Formula; Space group; System; Functional; Remark; Density of states N(E) averaged over approximately EF ± 0.2 eV [states/eV per atom]
(100) Ta2Mo9 surface; #2; 15.5 Å thick film; r2SCAN; -; 0.720
Pd4Cu5; #71; -; HISS; -; 0.211
Ti6C2N; P42/mnm; (001) surface, 9.2 Å film; MS-PBEl; -; 0.806
(10-10) Ca3Pd2In3Ge surface; #189; 19.7 Å thick film; r2SCAN+D3(BJ)-ATM; -; 0.327
VMo4; R-3m; (0001) surface, 8.9 Å film; PBEsol; -; 0.970
Ag4Al3; Immm; (100) surface, 7.6 Å film; r2SCAN; -; 0.290
ThSe (thorium monoselenide); -; (110) surface slab, ca. 10 Å thick, outermost thorium exchanged for yttrium; PBEsol; -; 0.739
(110) RhCu4Al5 surface; #83; 13.9 Å thick film; PBEsol; doubtful; 0.319
Hf5In2; -; (100) surface slab, thickness ≈ 13 Å, indexed as {211} in the underlying cubic cell, Nb substituted for the outermost Hf; HSE06; -; 0.587
Mo2SeTe3; #6; -; HSE06+D3(BJ); -; 0.141
TaWMo2; -; (010) surface slab, approximately 9 Å thick, indexed in the ordered unit cell, with Nb on the outermost Mo sites; HSE06; -; 0.585
(101) PtGaSi surface; #129; 10.1 Å thick film; HSE06; doubtful; 0.395